Calculated properties

The reaction [C6H5N]H* + ZnEt2 → [C6H5N]ZnEt* + C2H6 (ZnEt2 = diethylzinc) at a full inhibitor layer of aniline (bound by aniline → C6H6N* + ½ H2; 4.5 per nm²), less one molecule per cell, on bare TiN(100) (1.78 nm² cell) was studied in optB88-vdW//r2SCAN+rVV10 (remark: not checked against measurements; its electronic state is in doubt), where its activation energy from the adsorbed state equals 1.79 eV and its reaction energy with the products still adsorbed, referenced to the separated reactants equals -1.65 eV.
Within rev-vdW-DF2//r2SCAN+rVV10, the reaction [C4H10O3Si]H* + HfCp(NMe2)3 → [C4H10O3Si]Hf(C5H5)(NMe2)2* + HNMe2 (HfCp(NMe2)3 = (cyclopentadienyl)tris(dimethylamido)hafnium) at a full inhibitor layer of butyltrihydroxysilane (bound by Si(nBu)(OH)3 → SiC4H11O3* + ½ H2; 5.4 per nm²), less one molecule per cell, on pristine W(110) (1.48 nm² cell) (remark: not checked against measurements; an unconfirmed saddle; the reference layer relaxed to a lower form) is found to have a ΔETS (vs. separated reactants) of 0.98 eV and an activation energy from the adsorbed state of 1.65 eV.
The reaction Ge-H* + HfCp(NMe2)3 → Ge-Hf(C5H5)(NMe2)2* + HNMe2 (HfCp(NMe2)3 = (cyclopentadienyl)tris(dimethylamido)hafnium) on H/Si0.5Ge0.5(100)-(2×1) (two H per dimer, one on each atom) (1.22 nm² cell) was studied in r2SCAN+rVV10 (remark: this method missed its lab check on barriers; one random arrangement of the alloy), where its activation energy from the adsorbed state equals 0.27 eV and its ΔETS (vs. separated reactants) equals -0.41 eV.
Within rev-vdW-DF2//r2SCAN+rVV10, the reaction HfI4 → HfI3* + I* at a full inhibitor layer of butylphosphonic acid (bound by BuPO3H2 → PC4H10O3* + ½ H2; 5.4 per nm²), less one molecule per cell, on pristine Cu(111) (1.48 nm² cell) (remark: not checked against measurements; the inhibitors move aside, over an unknown barrier; the reference layer relaxed to a lower form) is found to have a reaction energy with the products still adsorbed, referenced to the separated reactants of -0.45 eV.
Within optB88-vdW//r2SCAN+rVV10, GaCl3 adsorbed on a full inhibitor layer of aniline (bound by aniline + OH* → C6H6N* + H2O; 4.2 per nm²) on amorphous HfO2 with 6.7×10¹⁴ OH/cm² (1.19 nm² cell) (remark: not checked against measurements; one patch of a glass that a learned potential made) is found to have an energy change on adsorption of the intact molecule (negative if bound) of -1.08 eV.
TiBr4 adsorbed on a full inhibitor layer of (dimethylamino)trimethylsilane (bound by SiMe3(NMe2) + H* → SiC3H9* + C2H7N; 2.8 per nm²), less one molecule per cell, on amorphous SiO2 with 4.1×10¹⁴ OH/cm² (1.45 nm² cell) was studied in transition-state theory on ωB97M-V//r2SCAN+rVV10 (remark: not checked against measurements; one patch of a glass that a learned potential made; the slab has a lower form; with estimated vibrations), where its log10 of the molecular desorption rate constant in s⁻¹ at 250 °C equals 12.5.
The reaction Mo(PhEt)2 → C16H19Mo* + H* (by C-H scission; Mo(PhEt)2 = bis(ethylbenzene)molybdenum) on bare Co(0001) (1.47 nm² cell) was studied in r2SCAN+rVV10 (remark: not checked against measurements; a structure isn't fully relaxed), where its annealed-surface reaction energy, separated reactants to adsorbed products equals -2.53 eV.
Within transition-state theory on optB88-vdW//r2SCAN+rVV10, the reaction Mo(CO)6 → Mo(CO)5* + CO at a full inhibitor layer of octylphosphonic acid (bound by OctPO3H2 + NH2* → PC8H18O3* + NH3; 4.3 per nm²), less one molecule per cell, on a-Si3N4 with an areal density of 4.3 per nm² for NH2 and 4.3 per nm² for NH (1.16 nm² cell, gas at 10 Pa) (remark: not checked against measurements; a structure isn't fully relaxed; from a constrained structure, not a true saddle; its edge-sharing tetrahedra may be unusually reactive; one patch of a glass that a learned potential made; the reference layer relaxed to a lower form; the slab has a lower form; with estimated vibrations) is found to have a lg(k/s⁻¹) for the reaction starting from the adsorbed state, 250 °C of -45.8.
Within optB88-vdW//r2SCAN+rVV10, the reaction Co(CO)3(NO) → Co(CO)2(NO)* + CO* on bare Ru(0001) (1.01 nm² cell) (remark: r2SCAN+rVV10 missed its lab check on barriers; the saddle may be that of another motion) is found to have an activation energy from the adsorbed state of 0.08 eV and a ΔETS (vs. separated reactants) of -3.27 eV.
The reaction MoF6 → MoF4* + F* + F* at a full inhibitor layer of pyridine (bound by pyridine → C5H4N* + ½ H2; 4.6 per nm²), less one molecule per cell, on pristine Mo(110) (1.54 nm² cell) was studied in rev-vdW-DF2//r2SCAN+rVV10 (remark: not checked against measurements; the inhibitors move aside, over an unknown barrier), where its reaction energy with the products still adsorbed, referenced to the separated reactants equals -2.96 eV.
The reaction [C6H5N]H* + Hf(NMe2)4 → [C6H5N]Hf(NMe2)3* + HNMe2 (Hf(NMe2)4 = tetrakis(dimethylamido)hafnium) at a full inhibitor layer of aniline (bound by aniline → C6H6N* + ½ H2; 3.4 per nm²) on bare WC(0001), ending in W (0.88 nm² cell) was studied in rev-vdW-DF2//r2SCAN+rVV10 (remark: not checked against measurements; crowded by its periodic images; the layer has a lower form), where its activation energy from the adsorbed state equals 0.39 eV.
Within transition-state theory on optB88-vdW//r2SCAN+rVV10, H2O adsorbed on a full inhibitor layer of ethanol (bound by EtOH + OH* → C2H5O* + H2O; 4.7 per nm²) on amorphous Ta2O5 with 4.7×10¹⁴ OH/cm² (1.27 nm² cell, gas at 10 Pa) (remark: r2SCAN+rVV10 missed its lab check on layers' densities and losses; one patch of a glass that a learned potential made; the slab has a lower form) is found to have a log10(θ) at adsorption-desorption equilibrium for the intact molecule, 250 °C, reactions ignored of -6.3.
The reaction O-H* + MoO2(acac)2 → O-MoO2(acac)* + Hacac (MoO2(acac)2 = bis(acetylacetonato)dioxomolybdenum) at a full inhibitor layer of aniline (bound by aniline + OH* → C6H6N* + H2O; 4.5 per nm²), less one molecule per cell, on amorphous Al2O3 with 7.2×10¹⁴ OH/cm² (1.11 nm² cell) was studied in optB88-vdW//r2SCAN+rVV10 (remark: not checked against measurements; one patch of a glass that a learned potential made; the slab has a lower form), where its reaction energy with the products still adsorbed, referenced to the separated reactants equals -0.57 eV and its overall reaction energy, separated reactants to separated products equals 0.08 eV.
The reaction O-H* + Ru(EtCp)2 → O-Ru(EtCp)* + EtCpH (Ru(EtCp)2 = bis(ethylcyclopentadienyl)ruthenium) at a full inhibitor layer of (dimethylamino)trimethylsilane (bound by SiMe3(NMe2) + H* → SiC3H9* + C2H7N; 2.8 per nm²), less one molecule per cell, on OH-covered wurtzite CoO(0001) (5.7 bridging OH/nm²) as a model for the native oxide on Co (1.40 nm² cell, gas at 10 Pa) was studied in transition-state theory on HSE06-D3(BJ)//r2SCAN+rVV10 (remark: not checked against measurements; with estimated vibrations), where its lg(k/s⁻¹) for the reaction starting from the adsorbed state, 250 °C equals -14.7.
Within HSE06-D3(BJ)//r2SCAN+rVV10, the reaction Si-H* + Hf(MeCp)2Me(OMe) → Si-Hf(MeCp)2(OMe)* + CH4 (Hf(MeCp)2Me(OMe) = methoxo(methyl)bis(methylcyclopentadienyl)hafnium) on silicon (100)-(2×1) surface in which every dimer carries one NH2 group and one hydrogen atom (NH2 always on the same side of the row) (1.18 nm² cell) (remark: r2SCAN+rVV10 missed its lab check on barriers; crowded by its periodic images) is found to have an activation energy from the adsorbed state of 1.46 eV.
The reaction MoCl5 → MoCl4* + Cl* at a full inhibitor layer of acetic acid (bound by AcOH + OH* → C2H3O2* + H2O; 4.1 per nm²), less one molecule per cell, on amorphous MoO3 surface bearing 4.1 OH groups per square nanometer, a model of the native oxide on Mo metal (1.46 nm² cell) was studied in optB88-vdW//r2SCAN+rVV10 (remark: not checked against measurements; from a constrained structure, not a true saddle; may be too low, as electrons probably enter the slab's coarsely sampled conduction band; one patch of a glass that a learned potential made; the reference layer relaxed to a lower form), where its activation energy from the adsorbed state equals 0.32 eV.